Calculated properties

CHGNet 0.3.0 (machine-learned potential) run on CuVOTe (space group P4/nmm) (remark: without LO-TO splitting) finished: highest phonon wavenumber at q = 0 (without LO–TO splitting) = 441 1/cm
PBE run on HfTa2 (space group Fd-3m), lattice fixed to that of HfV2 (remark: without LO-TO splitting) finished: highest phonon wavenumber at q = 0 (without LO–TO splitting) = 328 1/cm
PET-OMat-S (machine-learned potential) run on AlVN2H (space group P-6m2) (remark: without LO-TO splitting) finished: highest phonon wavenumber at q = 0 (without LO–TO splitting) = 1552 1/cm
GFN1-xTB (tight binding) run on In2PAs (space group C2) (remark: without LO-TO splitting) finished: highest phonon wavenumber at q = 0 (without LO–TO splitting) = 336 1/cm